| compound | case | method | remark | indium-115 quadrupolar coupling C_Q [MHz] |
|---|---|---|---|---|
| amorphous InGaZnO4 (cooled at 270 K/ps) | In atom (bonded to 6 O at 2.10 to 2.26 Å), defect-free, quenched sample 7 | LAK on r²SCAN geometries | such values missed their lab check, which had only other elements; a learned potential made the glass | 196 |